Computed values

Within DD-PBE0 on HSE06 geometries, O on N's site next to a vacancy of B in h-BN (P63/mmc) (at the measured lattice, charge -1, spin 1/2, about C2v symmetry, nucleus: B with 3 N at 1.39 to 1.47 Å, 1.39 Å from the atom with the most spin, mean of 2 alike) is found to have an isotropic ¹¹B hyperfine coupling constant of -8.65 MHz, a dipolar hyperfine coupling T of ¹¹B (A∥ = a_iso + 2T) of 3.33 MHz, a nuclear quadrupole coupling constant of ¹¹B of 3.62 MHz and a net spin within the atom's Voronoi cell of -0.005 electrons.